First-principles data

According to transition-state theory on optB88-vdW//r2SCAN+rVV10, the reaction O-[C3H9Si]* + ZrCp(NMe2)3 → O-Zr(C5H5)(NMe2)2* + [C3H9Si]NMe2 (ZrCp(NMe2)3 = (cyclopentadienyl)tris(dimethylamido)zirconium) at a full inhibitor layer of (dimethylamino)trimethylsilane (bound by SiMe3(NMe2) + H* → SiC3H9* + C2H7N; 2.5 per nm²), less one molecule per cell, on a-HfO2 with a surface OH coverage of 6.7 per nm² (1.19 nm² slab cell, gas phase at 10 Pa) (remark: not checked against measurements; from a constrained structure, not a true saddle; one patch of a glass that a learned potential made; with estimated vibrations) has a log10 of the forward rate constant from the adsorbed state (s⁻¹) at 250 °C of -9.2. At the r2SCAN+rVV10 level, HfCl4 adsorbed on a full inhibitor layer of aniline (bound by aniline → C6H6N* + ½ H2; 3.7 per nm²) on bare Cu(110) (1.08 nm² cell) (remark: not checked against measurements) shows a ΔE_ads for the molecularly adsorbed state (negative = stable) of -0.69 eV. According to transition-state theory on r2SCAN+rVV10, the reaction MoO2Cl2 → MoO2Cl* + Cl* at a full inhibitor layer of butanethiol (bound by BuSH → C4H9S* + ½ H2; 7.0 per nm²) on clean (111) surface of rhodium (0.99 nm² slab cell, gas phase at 10 Pa) (remark: not checked against measurements; a product has no bond to the surface, and might desorb; an inhibitor lifts off the surface, over an unknown barrier; an unconfirmed saddle; includes a rearrangement of the surface; r2SCAN+rVV10's magnetism here may be an artefact; the inhibitors move aside, over an unknown barrier; the product can fall back, so it assumes a further step that takes 1 s; with estimated vibrations) has a log10 of the site-normalized net reaction rate in s⁻¹ at 250 °C, with competing channels neglected of -15.2, a log10 of the site-normalized net reaction rate in s⁻¹ at 400 °C, with competing channels neglected of -14.8 and a log10 of the site-normalized net reaction rate in s⁻¹ at 550 °C, with competing channels neglected of -14.4. According to r2SCAN+rVV10, the reaction O-H* + Zr(NMe2)4 → O-Zr(NMe2)3* + HNMe2 (Zr(NMe2)4 = tetrakis(dimethylamido)zirconium) on model ruthenium native oxide, disordered RuO2 on Ru(0001), OH density 3.8 per nm² (1.57 nm² surface unit cell) (remark: this method missed its lab check on barriers; one patch of a glass that a learned potential made) has a transition-state energy relative to the separated reactants of -3.73 eV. According to transition-state theory on r2SCAN+rVV10, the reaction O-H* + Ru(tmm)(CO)3 → O-Ru(CO)3(tmm·H)* (Ru(tmm)(CO)3 = tricarbonyl(trimethylenemethane)ruthenium) at a full inhibitor layer of ethanol (bound by EtOH + OH* → C2H5O* + H2O; 3.4 per nm²) on amorphous MoO3 with 4.1 OH/nm² (model of the native oxide on Mo) (1.46 nm² slab cell, gas phase at 10 Pa) (remark: not checked against measurements; from a constrained structure, not a true saddle; one patch of a glass that a learned potential made; with estimated vibrations) has a kB T² d ln k/dT for the reaction from the adsorbed state at 250 °C of 0.68 eV, a log10 of the forward prefactor in s⁻¹ at 250 °C, with the adsorbed state as the initial state of 13.2, a log10 of the forward rate constant from the adsorbed state (s⁻¹) at 250 °C of 6.6, a log10 of the backward rate constant (s⁻¹) at 250 °C of 1.9 and a log10 of the site-normalized forward reaction rate in s⁻¹ at 250 °C, treating the reaction as irreversible of -1.0. According to transition-state theory on HSE06-D3(BJ)//r2SCAN+rVV10, the reaction O-H* + HfCl4 → O-HfCl3* + HCl at a full inhibitor layer of butylphosphonic acid (bound by BuPO3H2 → PC4H10O3* + H*; 2.8 per nm²), less one molecule per cell, on wurtzite CoO(0001) with 5.7 bridging OH per nm² (a model of cobalt's native oxide) (1.40 nm² cell, gas at 10 Pa) (remark: not checked against measurements; from a constrained structure, not a true saddle; with estimated vibrations) has a kB T² d ln k/dT for the reaction from the adsorbed state at 250 °C of 1.84 eV, a log10 of the forward rate constant from the adsorbed state (s⁻¹) at 250 °C of -4.6 and a log10 of the reaction probability per surface collision at 250 °C of 0.0. At the transition-state theory on rev-vdW-DF2//r2SCAN+rVV10 level, TiI4 adsorbed on a full inhibitor layer of butanethiol (bound by BuSH → C4H9S* + ½ H2; 5.7 per nm²), less one molecule per cell, on clean (0001) surface of ruthenium (1.57 nm² surface unit cell) (remark: not checked against measurements; the adsorbed precursor is ionized, so this holds only at about one per cell; with estimated vibrations) shows an activation energy for molecular desorption from the Arrhenius equation at 400 °C of 0.73 eV, a decadic logarithm of the molecular desorption rate constant in s⁻¹ at 250 °C of 10.3, a decadic logarithm of the molecular desorption rate constant in s⁻¹ at 400 °C of 11.9 and a decadic logarithm of the molecular desorption rate constant in s⁻¹ at 550 °C of 12.9. According to transition-state theory on r2SCAN+rVV10, the reaction [C6H6N]* + Ru(chd)(CO)3 → [C6H6N]Ru(chd)(CO)2* + CO (Ru(chd)(CO)3 = tricarbonyl(1,3-cyclohexadiene)ruthenium) at a full inhibitor layer of aniline (bound by aniline → C6H6N* + ½ H2; 4.5 per nm²), less one molecule per cell, on pristine (100) surface of TiN (1.78 nm² slab cell, gas phase at 10 Pa) (remark: not checked against measurements; a spectator ligand has slipped on or left its metal; an unconfirmed saddle; with estimated vibrations) has a log10 of the forward prefactor in s⁻¹ at 250 °C, with the adsorbed state as the initial state of 12.3 and a log10 of the forward rate constant from the adsorbed state (s⁻¹) at 250 °C of -9.2. At the r2SCAN+rVV10 level, the reaction [C2H5O]* + MoCl5 → Cl* + [C2H5O]MoCl4 at a full inhibitor layer of ethanol (bound by EtOH + OH* → C2H5O* + H2O; 3.4 per nm²), less one molecule per cell, on a-WO3 surface (4.1 OH nm⁻²) representing the native oxide of tungsten (1.46 nm² surface unit cell) (remark: not checked against measurements; one patch of a glass that a learned potential made) shows an E(adsorbed products) − E(separated reactants) of -0.72 eV and a reaction energy from the separated reactants to the separated products of 0.07 eV. According to r2SCAN+rVV10, H2 adsorbed on amorphous Ta2O5 with 4.7 OH per nm², carrying the product of O-H* + MoOCl4 → O-MoOCl3* + HCl (1.27 nm² surface unit cell) (remark: one patch of a glass that a learned potential made; the precursor's own reaction is doubtful; the slab has a lower form) has a shortest H–H distance between the molecule and the surface of 2.14 Å and a total Bader charge of the adsorbed molecule of 0.01 e. According to transition-state theory on optB88-vdW//r2SCAN+rVV10, the reaction HfCl4 → HfCl3* + Cl* at a full inhibitor layer of phenylphosphonic acid (bound by PhPO3H2 → PC6H6O3* + ½ H2; 2.0 per nm²) on clean (110) surface of tungsten (1.48 nm² slab cell, gas phase at 10 Pa) (remark: not checked against measurements; with estimated vibrations) has a log10 of the forward rate constant from the adsorbed state (s⁻¹) at 250 °C of 5.3. According to transition-state theory on rev-vdW-DF2//r2SCAN+rVV10, H2 adsorbed on a full inhibitor layer of butylphosphonic acid (bound by BuPO3H2 → PC4H10O3* + H*; 3.8 per nm²) on bare C54-TiSi2(001) (1.57 nm² cell, gas at 10 Pa) (remark: r2SCAN+rVV10 missed its lab check on layers' densities and losses; may be too slow, as its settled product isn't used; the slab has a lower form) has a lg θeq for molecular adsorption at 250 °C, with no reactions considered of -9.1. According to transition-state theory on rev-vdW-DF2//r2SCAN+rVV10, bis(cyclopentadienyl)ruthenium adsorbed on Si(110) covered by a monolayer of hydrogen (one atom bound to each uppermost Si) (1.25 nm² surface unit cell) (remark: not checked against measurements) has a decadic logarithm of the molecular desorption rate constant in s⁻¹ at 150 °C of 12.5. According to transition-state theory on HSE06-D3(BJ)//r2SCAN+rVV10 (no better than guessing on published processes), the initial uptake of MoOCl4 with no inhibitor on Si(110) bearing one H per top Si atom, paired against amorphous SiO2 with an OH coverage of 4.1 nm⁻² (P_prec = 10 Pa) (remark: r2SCAN+rVV10 missed its lab check on sticking probabilities; first steps on ideal surfaces, not a film's selectivity; one patch of a glass that a learned potential made; the slab has a lower form; this approach missed its lab check on selectivity; uptake on H-terminated Si(110) may be too low) has a log10 of the H/Si(110)-to-SiO2 uptake rate ratio at 250 °C of -4.5, a log10 of the H/Si(110)-to-SiO2 uptake rate ratio at 400 °C of -2.7 and a log10 of the H/Si(110)-to-SiO2 uptake rate ratio at 550 °C of -1.5. At the transition-state theory on ωB97M-V//r2SCAN+rVV10 level, the reaction O-H* + Ru(EtCp)2 → O-Ru(EtCp)* + EtCpH (Ru(EtCp)2 = bis(ethylcyclopentadienyl)ruthenium) at a full inhibitor layer of (tert-butyl)(dimethylamino)dimethylsilane (bound by SiMe2(tBu)(NMe2) + H* → SiC6H15* + C2H7N; 2.1 per nm²) on a-SiO2 with a surface OH coverage of 4.1 per nm² (1.45 nm² slab cell, gas phase at 10 Pa) (remark: not checked against measurements; an unconfirmed saddle; one patch of a glass that a learned potential made; the slab has a lower form; with estimated vibrations) shows a kB T² d ln k/dT for the reaction from the adsorbed state at 250 °C of 2.53 eV, a log10 of the forward rate constant from the adsorbed state (s⁻¹) at 250 °C of -13.3, a log10 of the backward rate constant (s⁻¹) at 250 °C of 12.0 and a log10 of the reaction probability per surface collision at 250 °C of -23.5. According to r2SCAN+rVV10, the reaction O-H* + MoO2(acac)2 → O-MoO2(acac)* + Hacac (MoO2(acac)2 = bis(acetylacetonato)dioxomolybdenum) at a full inhibitor layer of bis(dimethylamino)dimethylsilane (bound by SiMe2(NMe2)2 + H* → SiC4H12N* + C2H7N; 1.8 per nm²) on a-Al2O3 with a surface OH coverage of 7.2 per nm² (1.11 nm² surface unit cell) (remark: not checked against measurements; one patch of a glass that a learned potential made; the slab has a lower form) has an E(adsorbed products) − E(separated reactants) of -1.17 eV and a reaction energy from the separated reactants to the separated products of -0.52 eV. At the transition-state theory on HSE06-D3(BJ)//r2SCAN+rVV10 level, the reaction MoCl5 → MoCl4* + Cl* (opening one of the surface's Si-Ge bonds) on Si0.5Ge0.5(100) with OH on each dimer's Si and H on its Ge, on alternate sides of the row (1.22 nm² slab cell, gas phase at 10 Pa) (remark: r2SCAN+rVV10 missed its lab check on sticking probabilities; its electronic state is in doubt; one random arrangement of the alloy; the product can fall back, so it assumes a further step that takes 1 s; with estimated vibrations) shows a log10 of the site-normalized net reaction rate in s⁻¹ at 150 °C, with competing channels neglected of 2.6, a log10 of the site-normalized net reaction rate in s⁻¹ at 250 °C, with competing channels neglected of 4.0, a log10 of the site-normalized net reaction rate in s⁻¹ at 350 °C, with competing channels neglected of 3.9 and a log10 of the site-normalized net reaction rate in s⁻¹ at 450 °C, with competing channels neglected of 2.3. At the transition-state theory on HSE06-D3(BJ)//r2SCAN+rVV10 level, bis(ethylcyclopentadienyl)ruthenium adsorbed on a full inhibitor layer of octylphosphonic acid (bound by OctPO3H2 + NH2* → PC8H18O3* + NH3; 4.3 per nm²) on amorphous Si3N4 with 4.3 NH2 and 4.3 NH per nm² (1.16 nm² cell, gas at 10 Pa) (remark: not checked against measurements; one patch of a glass that a learned potential made; the slab has a lower form; with estimated vibrations) shows a lg θeq for molecular adsorption at 250 °C, with no reactions considered of -9.4. According to rev-vdW-DF2//r2SCAN+rVV10, the reaction Ru(dmbd)(CO)3 → Ru(dmbd)(CO)2* + CO* (Ru(dmbd)(CO)3 = tricarbonyl(2,3-dimethylbutadiene)ruthenium) on pristine (100) surface of TiC (1.21 nm² surface unit cell) (remark: not checked against measurements) has an E(adsorbed products) − E(separated reactants) of -1.92 eV. At the RPBE//r2SCAN+rVV10 level, the reaction MoCl5 → MoCl3* + Cl* + Cl* (in which further bonds part too) on bare tetragonal W2N(001), β-Mo2N-type (1.46 nm² surface unit cell) (remark: r2SCAN+rVV10 missed its lab check on barriers; its electronic state is in doubt; the slab has a lower form) shows an activation barrier from the adsorbed state of 0.44 eV and a transition-state energy relative to the separated reactants of -4.72 eV. At the r2SCAN+rVV10 level, the reaction Ru(EtCp)* + H2 → RuH(EtCp)* + H* (with that H on an atom that held the fragment) on Cu2O(100) with 5.6 bridging OH per nm² (a model of copper's native oxide), carrying the product of O-H* + Ru(EtCp)(dmpd) → O-Ru(EtCp)* + Hdmpd (1.43 nm² cell) (remark: not checked against measurements; the precursor's own reaction is doubtful) shows an activation barrier from the adsorbed state of 0.96 eV, a transition-state energy relative to the separated reactants of 0.87 eV and an adsorbed-product state energy with respect to the isolated reactants (with annealing of the surface) of -0.19 eV. At the optB88-vdW//r2SCAN+rVV10 level, the reaction Ru(tmm)(CO)3 → Ru(tmm)(CO)2* + CO* (with further changes of bonds; Ru(tmm)(CO)3 = tricarbonyl(trimethylenemethane)ruthenium) on CoSi2(111) (bare, Si-Co-Si termination) (1.10 nm² surface unit cell) (remark: r2SCAN+rVV10 missed its lab check on barriers; a higher saddle may lie on the way; a lower path may exist) shows a transition-state energy relative to the separated reactants of -1.41 eV. According to transition-state theory on HSE06-D3(BJ)//r2SCAN+rVV10, tetrakis(dimethylamido)zirconium adsorbed on a full inhibitor layer of butanethiol (bound by BuSH + OH* → C4H9S* + H2O; 3.0 per nm²) on hydroxylated m-ZrO2(-111) with 4.5 bridging OH/nm² (1.33 nm² slab cell, gas phase at 10 Pa) (remark: not checked against measurements; with estimated vibrations) has a lg θeq for molecular adsorption at 250 °C, with no reactions considered of -12.4. According to transition-state theory on r2SCAN+rVV10, H2 adsorbed on amorphous TiO2 at a coverage of 4.1 OH/nm² after conversion of one O-H* site to O-Mo(NMe₂)₃* by Mo(NMe₂)₄ with release of HNMe₂ (1.46 nm² surface unit cell) (remark: not checked against measurements; one patch of a glass that a learned potential made; the precursor's own reaction is doubtful) has a lg(A/s⁻¹) for desorption of the undissociated molecule, T = 250 °C of 12.4, a decadic logarithm of the molecular desorption rate constant in s⁻¹ at 150 °C of 12.8, a decadic logarithm of the molecular desorption rate constant in s⁻¹ at 250 °C of 12.8, a decadic logarithm of the molecular desorption rate constant in s⁻¹ at 350 °C of 12.7 and a decadic logarithm of the molecular desorption rate constant in s⁻¹ at 450 °C of 12.6. According to r2SCAN+rVV10, the reaction C4H10O3P* → C4H9O3P + H* at a full inhibitor layer of butylphosphonic acid (bound by BuPO3H2 → PC4H10O3* + ½ H2; 4.8 per nm²) on bare Pt(111) (1.67 nm² cell) (remark: the reference surface relaxed to a lower form) has a C–H separation at the saddle point for the bond that breaks of 1.79 Å, a C–Pt separation at the saddle point for the bond that breaks of 2.17 Å, a lower bound on the saddle-point imaginary frequency of 437 cm^-1 and a ZPE correction to the barrier of -0.18 eV. At the transition-state theory on optB88-vdW//r2SCAN+rVV10 level, the reaction [C6H17N2Si]* + Ru(tmm)(CO)3 → [C6H17N2Si]Ru(tmm)(CO)2* + CO (Ru(tmm)(CO)3 = tricarbonyl(trimethylenemethane)ruthenium) at a full inhibitor layer of bis(dimethylamino)dimethylsilane (bound by SiMe2(NMe2)2 → SiC6H17N2* + ½ H2; 2.0 per nm²) on clean (110) surface of molybdenum (1.54 nm² slab cell, gas phase at 10 Pa) (remark: not checked against measurements; an upper limit; from a constrained structure, not a true saddle; the final products' energy is unknown; the true top may be higher; with estimated vibrations) shows a log10 of the site-normalized net reaction rate in s⁻¹ at 150 °C, with competing channels neglected of -17.2, a log10 of the site-normalized net reaction rate in s⁻¹ at 250 °C, with competing channels neglected of -14.5 and a log10 of the site-normalized net reaction rate in s⁻¹ at 350 °C, with competing channels neglected of -12.6.